Calculated properties

tetragonal BaTiO3 (barium titanium oxide) [P4mm], tetragonal perovskite cell, [111] tension, otherwise stress-free by PBEsol (remark: the same calculation in r2SCAN missed its lab check; in r2SCAN the structure is unstable, or nearly so, even before it's strained; earlier instabilities weren't tested) => ideal tensile strength (first peak of the true stress) 13.6 GPa
third transition state in the aqueous oxidation of the Si-Si bond of Si(OH)2-Si on an edge of a ten-atom cage cut from silicon and capped with H, as on a (100) face (a cluster model of silicon) by H2O2 with HCl, 3 further explicit waters, etchant at 1 mol/L, its parts already together, multistep oxidation; at this point: Si-O forms, Si-Si breaks, O-O breaks and H transfer by ωB97M-V/SMD//B3LYP-D4 => Si-Si Wiberg bond order (bond to the leaving group) 0.66, intrinsic atomic orbital charge on the central Si 1.20 e, intrinsic atomic orbital charge on the leaving Si 0.02 e